{"compound": "InGa3P4", "space_group": "No. 115", "system": "with the lattice vectors of InAl3P4", "method": "r2SCAN+rVV10", "hole mass (harmonic mean over directions) [m_e]": 0.228}
{"compound": "MgAl2GeO6", "space_group": "No. 164", "system": "(0001) in-plane biaxial strain of -2.4%", "method": "rev-vdW-DF2", "remark": "doubtful: the gap is so narrow that the bands may be inverted", "hole mass (harmonic mean over directions) [m_e]": 1.140}
{"compound": "Cs4HClBr2", "space_group": "No. 10", "method": "DFT (PBEsol)", "remark": "doubtful", "hole mass (harmonic mean over directions) [m_e]": 2.834}
{"compound": "Al6PAs5", "space_group": "R3", "method": "r2SCAN meta-GGA", "hole mass (harmonic mean over directions) [m_e]": 0.358, "median energy of the optical transitions [eV]": 4.949}
{"compound": "CCl3F3Si", "space_group": "No. 12", "method": "r2SCAN+D3(BJ)", "remark": "doubtful", "hole mass (harmonic mean over directions) [m_e]": 2.703}
{"compound": "rhombohedral sulphur", "system": "(0001) plane strained biaxially by +2.25%, remaining dimensions unchanged", "method": "rev-vdW-DF2", "hole mass (harmonic mean over directions) [m_e]": 2.256, "energy relative to the unstrained cell [meV/atom]": 1.728, "mean in-plane stress, positive in tension [GPa]": 0.820}
{"compound": "MgAlInS2Te2", "space_group": "No. 5", "system": "with the lattice vectors of CdAlInS2Te2", "method": "mBJ", "remark": "doubtful", "hole mass (harmonic mean over directions) [m_e]": 0.755}
{"compound": "Rb2NaLaF6", "space_group": "No. 87", "method": "TASK", "remark": "doubtful", "hole mass (harmonic mean over directions) [m_e]": 6.344}
{"compound": "Sc2Bi2Sb2Se9", "space_group": "No. 8", "method": "optB88-vdW", "hole mass (harmonic mean over directions) [m_e]": 0.368}
{"compound": "Mg3Cd2HgTe6", "space_group": "No. 8", "system": "-3% uniaxial deformation along [100]", "method": "DFT (PBEsol)", "hole mass (harmonic mean over directions) [m_e]": 0.252, "energy relative to the unstrained cell [meV/atom]": 3.383, "uniaxial stress, positive in tension [GPa]": -1.013}
{"compound": "AlPS2Se2", "space_group": "No. 1", "method": "r2SCAN meta-GGA", "hole mass (harmonic mean over directions) [m_e]": 0.956, "shear modulus (Hill average) [GPa]": 16.27, "Young's modulus (Hill average) [GPa]": 39.88, "Poisson's ratio (Hill average)": 0.226, "longitudinal speed of sound in a polycrystal [km/s]": 3.837}
{"compound": "CTe2", "space_group": "R-3m", "method": "GLLB-SC", "hole mass (harmonic mean over directions) [m_e]": 0.566}